Calculated properties

Calculations on a Zn atom (with a share of the trapped electrons; neighbours O at 2.02, 2.03 and 2.16 Å; nearest metal Zn at 2.34 Å; 2.7 Å from the defect) at interstitial H (charge -1; as a hydroxyl; nearest metals Zn at 2.4 Å, Zn at 2.4 Å, Zn at 2.4 Å, Zn at 2.7 Å and Ga at 2.9 Å) in amorphous Ga-Zn oxide (Ga:Zn = 1:2) with LAK on r²SCAN geometries (remark: such values missed their lab check; a learned potential made the glass; it may ionize in a larger cell; metals trap two of the electrons, and in HSE06 such forms are almost never as stable as charge +1; includes a lasting rearrangement of the glass) yield a quadrupole coupling C_Q of ⁶⁷Zn of -21.3 MHz and a field-gradient asymmetry η of 0.68. Calculations on a Zn atom (bonded to 4 O; 3.96 Å from the defect) at an O vacancy holding one H (charge -1; as H on metal; the missing O was bonded to 2 In and 2 Zn; nearest metals Zn at 1.9 Å, In at 1.9 Å, Zn at 2.4 Å, In at 2.6 Å and Zn at 3.0 Å) in amorphous indium zinc oxide with an atomic In:Zn ratio of 1:2 with LAK on r²SCAN geometries (remark: such values missed their lab check; a learned potential made the glass; it may ionize in a larger cell; metals trap two of the electrons, and in HSE06 such forms are almost never as stable as charge +1) yield a quadrupole coupling C_Q of ⁶⁷Zn of 25.0 MHz. Calculations on a Zn atom (bonded to 4 O at 1.94 to 2.14 Å) (the higher in coupling of 2 such) in In-Ga-Zn oxide (amorphous, 1:1:2 metal atomic ratio) (quenched structure 7, no defects) with HSE06 on r²SCAN geometries (remark: such values missed their lab check; a learned potential made the glass) yield a quadrupole coupling C_Q of ⁶⁷Zn of 25.3 MHz. Calculations on a Zn atom (bonded to 4 O; 3.53 Å from the defect) at an O vacancy holding one H (charge +1; as H on metal; the missing O was bonded to 1 In and 3 Zn; nearest metals Zn at 2.0 Å, Zn at 2.1 Å, In at 2.4 Å, Zn at 2.8 Å and Zn at 3.4 Å) in amorphous indium zinc oxide with an atomic In:Zn ratio of 1:3 with HSE06 on r²SCAN geometries (remark: such values missed their lab check; a learned potential made the glass) yield a quadrupole coupling C_Q of ⁶⁷Zn of 16.6 MHz. Calculations on a Zn atom (bonded to 5 O; 3.65 Å from the defect) at interstitial H (charge -1; as H on metal; nearest metals Zn at 1.7 Å, Zn at 1.9 Å, Zn at 2.5 Å, Zn at 2.8 Å and Zn at 3.1 Å) in In-Ga-Zn oxide (amorphous, 2:1:3 metal atomic ratio) with HSE06 on r²SCAN geometries (remark: such values missed their lab check; a learned potential made the glass; usually not the lowest form at this charge; includes a lasting rearrangement of the glass) yield a quadrupole coupling C_Q of ⁶⁷Zn of 25.9 MHz. Calculations on a Zn atom (bonded to 4 O; 3.72 Å from the defect) at an O vacancy holding one H (charge +1; as H on metal; the missing O was bonded to 2 Ga and 1 Zn; nearest metals Ga at 1.5 Å, Ga at 2.1 Å, Zn at 2.3 Å, Ga at 3.3 Å and Ga at 3.4 Å) in amorphous gallium zinc oxide with an atomic Ga:Zn ratio of 1:1 with HSE06 on r²SCAN geometries (remark: such values missed their lab check; a learned potential made the glass) yield a quadrupole coupling C_Q of ⁶⁷Zn of 16.6 MHz. With r2SCAN meta-GGA, we obtain for a Zn atom (bonded to 4 O; 3.44 Å from the defect) at an O vacancy holding two H (charge 0; as two H on metals; the missing O was bonded to 2 In and 1 Ga; nearest metals Ga at 1.8 Å, In at 2.1 Å, In at 2.5 Å, Ga at 3.0 Å and Zn at 3.0 Å) in In-Ga-Zn oxide (amorphous, 2:3:1 metal atomic ratio) (remark: such values missed their lab check; a learned potential made the glass) a quadrupole coupling C_Q of ⁶⁷Zn of 6.6 MHz and a field-gradient asymmetry η of 0.62. Calculations on a Zn atom (neighbours O at 1.96, 2.07, 2.14 and 2.16 Å; H at 1.82 Å; nearest metal Zn at 2.96 Å; 1.82 Å from the defect) at two interstitial H from a split H2 (charge 0; as one H on metal and a hydroxyl; the metals nearest to either H are Zn at 1.8 Å, In at 2.0 Å, Zn at 2.5 Å, In at 2.6 Å and In at 2.6 Å) in amorphous indium zinc oxide with an atomic In:Zn ratio of 2:1 with HSE06 on r²SCAN geometries (remark: such values missed their lab check; a learned potential made the glass; the sign means little, as η is near 1) yield a quadrupole coupling C_Q of ⁶⁷Zn of -20.8 MHz and a field-gradient asymmetry η of 1. With HSE06 on r²SCAN geometries, we obtain for a Zn atom (neighbours O at 1.97, 2.04, 2.09 and 2.25 Å; H at 1.73 Å; nearest metal Zn at 3.16 Å; 1.73 Å from the defect) at interstitial H (charge -1; as H on metal; nearest metals Zn at 1.7 Å, In at 2.0 Å, Ga at 3.0 Å, In at 3.3 Å and Zn at 3.4 Å) in amorphous In-Ga-Zn oxide (In:Ga:Zn = 3:2:1) (remark: such values missed their lab check; a learned potential made the glass; usually not the lowest form at this charge; includes a lasting rearrangement of the glass; the sign means little, as η is near 1) a quadrupole coupling C_Q of ⁶⁷Zn of -7.4 MHz and a field-gradient asymmetry η of 1. Calculations on a Zn atom (bonded to 4 O; 2.52 Å from the defect) at interstitial H (charge -1; as a hydroxyl; nearest metals Zn at 2.5 Å, Zn at 2.5 Å, Zn at 2.5 Å, Zn at 2.6 Å and Zn at 3.1 Å) in amorphous indium zinc oxide with an atomic In:Zn ratio of 1:5 with HSE06 on r²SCAN geometries (remark: such values missed their lab check; a learned potential made the glass; it may ionize in a larger cell; metals trap two of the electrons, and in HSE06 such forms are almost never as stable as charge +1) yield a quadrupole coupling C_Q of ⁶⁷Zn of -20.9 MHz. Calculations on a Zn atom (with a share of the trapped electrons; neighbours O at 1.95, 1.98 and 2.13 Å; nearest metal Zn at 2.42 Å; 4.72 Å from the defect) at interstitial H (charge -1; as a hydroxyl; nearest metals Zn at 2.6 Å, Zn at 2.7 Å, Zn at 2.9 Å, Ga at 3.0 Å and In at 3.2 Å) in In-Ga-Zn oxide (amorphous, 1:3:6 metal atomic ratio) with HSE06 on r²SCAN geometries (remark: such values missed their lab check; a learned potential made the glass; it may ionize in a larger cell; metals trap two of the electrons, and in HSE06 such forms are almost never as stable as charge +1) yield a quadrupole coupling C_Q of ⁶⁷Zn of 25.2 MHz and a field-gradient asymmetry η of 0.47. Calculations on a Zn atom (bonded to 3 O and 1 H; to 4 O without the defect; 1.65 Å from the defect) at an O vacancy holding one H (charge -1; as H on metal; the missing O was bonded to 2 In and 2 Zn; nearest metals Zn at 1.8 Å, Zn at 2.0 Å, In at 2.1 Å, In at 2.6 Å and Zn at 3.8 Å) in amorphous InGaZnO4 (a-InGaZnO4) with LAK on r²SCAN geometries (remark: such values missed their lab check; a learned potential made the glass; it may ionize in a larger cell; metals trap two of the electrons, and in HSE06 such forms are almost never as stable as charge +1; the sign means little, as η is near 1) yield a quadrupole coupling C_Q of ⁶⁷Zn of 20.8 MHz. Calculations on a Zn atom (bonded to 4 O at 1.90 to 2.07 Å) (the higher in coupling of 2 such) in amorphous Ga-Zn oxide (Ga:Zn = 1:5) (defect-free, quenched sample 5) with HSE06 on r²SCAN geometries (remark: such values missed their lab check; a learned potential made the glass) yield a quadrupole coupling C_Q of ⁶⁷Zn of 26.6 MHz. With LAK on r²SCAN geometries, we obtain for a Zn atom (bonded to 4 O; 3.67 Å from the defect) at interstitial H (charge -1; as H on metal; nearest metals Zn at 1.6 Å, Ga at 2.2 Å, Ga at 2.6 Å, Ga at 3.0 Å and Zn at 3.1 Å) in In-Ga-Zn oxide (amorphous, 1:1:4 metal atomic ratio) (remark: such values missed their lab check; a learned potential made the glass; usually not the lowest form at this charge; includes a lasting rearrangement of the glass) a quadrupole coupling C_Q of ⁶⁷Zn of 18.1 MHz. With r2SCAN meta-GGA, we obtain for a Zn atom (bonded to 4 O at 1.91 to 2.10 Å) in amorphous indium zinc oxide with an atomic In:Zn ratio of 1:1 (quenched structure 7, no defects) (remark: such values missed their lab check; a learned potential made the glass) a quadrupole coupling C_Q of ⁶⁷Zn of 25.0 MHz and a field-gradient asymmetry η of 0.67. Calculations on a Zn atom (bonded to 4 O; to 5 O without the defect; 3.86 Å from the defect) at an O vacancy (charge +2; the missing O was bonded to 3 Ga; nearest metals Ga at 2.3 Å, Ga at 2.3 Å, Ga at 2.9 Å, Zn at 3.0 Å and Ga at 3.0 Å) in In-Ga-Zn oxide (amorphous, 1:4:1 metal atomic ratio) with r2SCAN meta-GGA (remark: such values missed their lab check; a learned potential made the glass; includes a lasting rearrangement of the glass) yield a quadrupole coupling C_Q of ⁶⁷Zn of 17.4 MHz and a field-gradient asymmetry η of 0.44. Calculations on a Zn atom (bonded to 4 O; 2.97 Å from the defect) at an O vacancy holding two H (charge 0; as two H on metals; the missing O was bonded to 2 In and 1 Zn; nearest metals Zn at 2.0 Å, In at 2.2 Å, In at 2.5 Å, Zn at 2.7 Å and In at 3.5 Å) in amorphous In-Zn oxide (In:Zn = 5:1) with LAK on r²SCAN geometries (remark: such values missed their lab check; a learned potential made the glass; includes a lasting rearrangement of the glass) yield a quadrupole coupling C_Q of ⁶⁷Zn of -20.9 MHz. With LAK on r²SCAN geometries, we obtain for a Zn atom (bonded to 4 O; 3.94 Å from the defect) at an O vacancy (charge 0; the missing O was bonded to 2 Ga and 1 Zn; nearest metals Zn at 1.6 Å, Ga at 1.7 Å, Ga at 2.4 Å, Ga at 3.1 Å and Ga at 3.2 Å) in amorphous Ga-Zn oxide (Ga:Zn = 2:1) (remark: such values missed their lab check; a learned potential made the glass) a quadrupole coupling C_Q of ⁶⁷Zn of 50.3 MHz. Calculations on a Zn atom (bonded to 4 O; 2.66 Å from the defect) at an O vacancy (charge +2; the missing O was bonded to 3 In and 1 Zn; nearest metals In at 2.5 Å, In at 2.6 Å, Zn at 2.7 Å, In at 2.9 Å and In at 3.4 Å) in In-Ga-Zn oxide (amorphous, 3:1:1 metal atomic ratio) with LAK on r²SCAN geometries (remark: such values missed their lab check; a learned potential made the glass) yield a quadrupole coupling C_Q of ⁶⁷Zn of -39.1 MHz. With r2SCAN meta-GGA, we obtain for a Zn atom (bonded to 6 O; 3.62 Å from the defect) at an O vacancy holding one H (charge -1; as H on metal; the missing O was bonded to 1 In and 2 Ga; nearest metals Ga at 1.9 Å, Ga at 2.0 Å, In at 2.3 Å, In at 3.0 Å and Zn at 3.5 Å) in In-Ga-Zn oxide (amorphous, 2:1:1 metal atomic ratio) (remark: such values missed their lab check; a learned potential made the glass; it may ionize in a larger cell; metals trap two of the electrons, and in HSE06 such forms are almost never as stable as charge +1) a quadrupole coupling C_Q of ⁶⁷Zn of 8.8 MHz and a field-gradient asymmetry η of 0.20. With HSE06 on r²SCAN geometries, we obtain for a Zn atom (bonded to 4 O at 1.86 to 2.08 Å) in amorphous In-Ga-Zn oxide (In:Ga:Zn = 1:3:2) (defect-free, quenched sample 6) (remark: such values missed their lab check; a learned potential made the glass) a quadrupole coupling C_Q of ⁶⁷Zn of -23.1 MHz. With HSE06 on r²SCAN geometries, we obtain for a Zn atom (bonded to 3 O at 1.86 to 1.93 Å) in In-Ga-Zn oxide (amorphous, 5:1:6 metal atomic ratio) (quenched structure 5, no defects) (remark: such values missed their lab check; a learned potential made the glass) a quadrupole coupling C_Q of ⁶⁷Zn of 50.4 MHz.